Simulation summary

| compound | symmetry | theory | remark | energy of mixing from Pb4MgS3Se2 and Pb4MgTe3Se2 in the I4mm structure [meV/atom] |
|---|---|---|---|---|
| ordered Pb4MgTe2.5S0.5Se2 | Amm2 | r²SCAN | doubtful: the cell and its end members may not have kept one structure | 19.08 |
| ordered Pb4MgTe0.5S2.5Se2 | Amm2 | HSE06 | doubtful: the cell and its end members may not have kept one structure | 23.55 |